* the gas-phase oxidative addition RhCl(PF3) + H2O → RhH(OH)Cl(PF3): ωB97M-V//ωB97X-D3(BJ) ratio of the Eckart tunneling-corrected to the uncorrected rate constant at 100 °C (highest TS, singlet pathway) 2.1, ratio of the Eckart tunneling-corrected to the uncorrected rate constant at 200 °C (highest TS, singlet pathway) 1.6, ratio of the Eckart tunneling-corrected to the uncorrected rate constant at 300 °C (highest TS, singlet pathway) 1.4, ratio of the Eckart tunneling-corrected to the uncorrected rate constant at 400 °C (highest TS, singlet pathway) 1.3